DFT results

ScNi2In in P6_3/mmc
functional: DFT (r2SCAN)
dNN(Ni–Ni): 2.50 Å
dNN(Ni–In): 2.59 Å
dNN(Sc–Ni): 2.69 Å

Ba2Sc2Sb2S in I4/mmm
functional: r2SCAN+rVV10
dNN(Sc–S): 2.45 Å
dNN(Ba–S): 3.08 Å
dNN(Sc–Sb): 3.18 Å

Ti4MnCu3 in P4/mmm
functional: DFT (r2SCAN)
dNN(Ti–Mn): 2.56 Å
dNN(Ti–Cu): 2.63 Å

Tl3WO7 in Cmcm
functional: DFT (r2SCAN)
dNN(W–O): 1.87 Å
dNN(Tl–O): 2.22 Å

GdMnCl6 in C2
functional: r2SCAN+U+rVV10
dNN(Mn–Cl): 2.29 Å
dNN(Gd–Cl): 2.63 Å

KNaPuF6 in P-31c
functional: r2SCAN+U
dNN(Pu–F): 2.16 Å
dNN(Na–F): 2.30 Å
dNN(K–F): 2.67 Å

Sc3Pd2Au2 in C2/m
functional: DFT (r2SCAN)
dNN(Sc–Pd): 2.67 Å
dNN(Sc–Au): 2.79 Å

TbScS3 in Pnma
functional: DFT (r2SCAN)
dNN(Sc–S): 2.53 Å
dNN(Tb–S): 2.74 Å

Ta4CoNi in I422
functional: DFT (r2SCAN)
dNN(Co–Ni): 2.45 Å
dNN(Ta–Co): 2.61 Å

Rb2Cd2Se2S in C2/m
functional: r2SCAN+rVV10
dNN(Cd–S): 2.46 Å
dNN(Cd–Se): 2.68 Å
dNN(Rb–S): 3.23 Å

YbU(BO3)2 in R-3
functional: r2SCAN+U
dNN(B–O): 1.38 Å
dNN(Yb–O): 2.31 Å
dNN(U–O): 2.36 Å

PtGa2I6Cl2 in C2/m
functional: r2SCAN+rVV10
dNN(Ga–Cl): 2.15 Å
dNN(Ga–I): 2.51 Å
dNN(Pt–I): 2.62 Å

Li3CrV2Se6 in C2/m
functional: DFT (r2SCAN)
dNN(V–Se): 2.51 Å
dNN(Cr–Se): 2.54 Å
dNN(Li–Se): 2.69 Å

Y3Rh2Sn7 in Cmmm
functional: DFT (r2SCAN)
dNN(Rh–Sn): 2.52 Å
dNN(Y–Sn): 3.23 Å

Li5Ni4CoO10 in C2/m
functional: r2SCAN+U
dNN(Ni–O): 1.88 Å
dNN(Co–O): 1.91 Å
dNN(Li–O): 1.99 Å

C9H9N3O5 in P-1
functional: r2SCAN+rVV10
dNN(H–N): 1.02 Å
dNN(C–H): 1.08 Å
dNN(O–N): 1.22 Å
dNN(C–O): 1.24 Å
dNN(C–C): 1.38 Å